DFT results

crystal; space group; case; theory; remark; result
Ta at the Σ13 (431)[-111] STGB in fcc Cu; -; one solute atom per 0.98 nm²; DFT (PBEsol); the same calculation in r2SCAN missed its lab check; segregation energy from a substitutional site in bulk Cu (negative if bound) (most stable site) -0.82 eV
Ti5Si3; P63/mcm; C migration by the interstitial mechanism, in the fastest direction, along [001]; r²SCAN + harmonic transition-state theory; "not checked against measurements; a lower path may have been missed"; "log10 of the diffusivity in m²/s (100 °C) -53.4; log10 of the diffusivity in m²/s (400 °C) -32.3; log10 of the diffusivity in m²/s (800 °C) -22.6; activation energy of diffusion (Arrhenius slope at 400 °C) 3.50 eV; log10 of the diffusion prefactor D0 in m²/s (400 °C) -6.1"
InGaZnO4 in the amorphous state; -; "Zn atom (neighbours O at 1.94, 2.01 and 2.04 Å; H at 1.68 Å; nearest metal In at 2.94 Å; 1.68 Å from the defect) at an O vacancy holding one H (charge -1; as H on metal; the missing O was bonded to 3 In and 1 Zn; nearest metals In at 1.7 Å, Zn at 1.7 Å, In at 2.1 Å, In at 2.5 Å and Ga at 3.6 Å)"; HSE06 ΔSCF on r²SCAN geometries; "not checked against measurements; a learned potential made the glass; it may ionize in a larger cell; metals trap two of the electrons, and in HSE06 such forms are almost never as stable as charge +1; without the cell's charged background, about 0.2 eV higher per unit of positive charge"; core-level Zn 2p binding-energy shift (relative to its element's mean in the defect-free film) -0.23 eV
wurtzite-phase ZnO(0001) with a bridging OH density of 5.6 nm⁻²; -; etch step *Zn + *OH + HF(g) + HF(g) → *Zn-F + HF(g) + H2O(g) (HF turning OH into H2O, with a second HF as the proton's relay), 1.08 nm² cell; RPBE//r²SCAN+rVV10; "not checked against measurements; a higher saddle may lie on the way; the polar slab has an unscreened field; the saddle covers only a later part of the step"; "activation barrier (from the start of the path) 0.16 eV; transition-state energy (relative to the separated reactants) -1.60 eV; overall barrier (largest rise from any state to a later one, desorption included) 1.27 eV"